{"compound": "CsRbPb2F6", "space_group": "Amm2", "method": "DFT (r2SCAN)", "per-atom electron population of the occupied Cs(5p) states": 5.9, "band center ε_5p − E_VBM of occupied Cs states [eV]": -7.03, "per-atom electron population of the occupied Rb(4p) states": 6.0, "band center ε_4p − E_VBM of occupied Rb states [eV]": -9.51, "per-atom electron population of the occupied Pb(6s) states": 1.8, "band center ε_6s − E_VBM of occupied Pb states [eV]": -5.18}